Simulation summary

Q: What does RPBE ΔSCF on r2SCAN+rVV10 geometries give for a surface Mo atom (bonded to 10 Mo, and to 2 C of the adsorbate; level with the adsorbate-free surface's top heavy atom; one of 3 alike) beside intact adsorbed Ru(acac)3 on clean Mo(110) (coverage 0.65 × 10¹⁴ cm⁻²) (remark: its lab check passed, but had no case like this; partly dissociated, with a bond stretched by over 18%; at best metastable, as a reacted form is lower)?
A: The binding energy of the Mo 3d5/2 photoemission line (zero at the Fermi level, calibrated using one measured line) is 227.66 eV and the EB(Mo 3d5/2) − EB(substrate Mo 3d5/2) is -0.24 eV.